Computed values

Crystal, Case, Method, Remark, Result
In2 adsorbed on single-layer 1T-SnS2, "lowest-energy isomer identified, without surface reaction", r²SCAN+rVV10, this method missed its lab check, "average adatom–adatom binding energy per atom of the cluster, isolated-adatom reference (positive = attractive) -0.10 eV; adatom detachment energy (one atom, final state an isolated adatom) -0.20 eV; binding energy per atom relative to free atoms (positive = bound) 2.27 eV"
cubic SrTiO3 (Pm-3m) doped with Ta on 12.5% of the Ti sites (2.1×10²¹ cm⁻³), "periodic neutral impurities, r2SCAN lattice of the undoped host, spin-orbit coupling neglected", LAK on r²SCAN geometries, not checked against measurements; forms that distort the whole host were lower, "Fermi velocity relative to that of the undoped band, corrected for supercell zone folding 1.04; spectral weight of the unfolded band at the Fermi surface 99 %; tantalum admixture in the band at the Fermi energy 6.3 %; Fermi-surface band character from the original atom on the dopant site, before substitution 12 %"
product complex for the gas-phase silylation reaction HfI4 + SiH2Cl2 → Hf(SiHCl2)I3 + HI, singlet state, ωB97X-D3(BJ), -, d(Hf–I) for the bond broken by the reaction 3.02 Å; Mayer bond order of the Hf–I bond broken in the reaction 0.44; d(H–Si) for the bond broken by the reaction 4.83 Å; Mayer bond order of the H–Si bond broken in the reaction 0.00; Hf-Si bond distance (bond that forms during the reaction) 2.65 Å; hafnium-silicon bond order from Mayer analysis for the bond that the reaction forms 0.78
amorphous In-Ga-O with In:Ga = 1:2, "In atom (bonded to 6 O; 3.80 Å from the defect) at an O vacancy holding one H (charge +1; as H on metal; the missing O was bonded to 3 Ga; nearest metals Ga at 1.6 Å, Ga at 2.8 Å, Ga at 2.9 Å, In at 3.1 Å and Ga at 3.5 Å)", r²SCAN, "such values missed their lab check, which had only other elements; a learned potential made the glass; the sign means little, as η is near 1", ¹¹⁵In nuclear quadrupole coupling constant (C_Q) -149 MHz; asymmetry ηQ of the quadrupole coupling tensor 0.99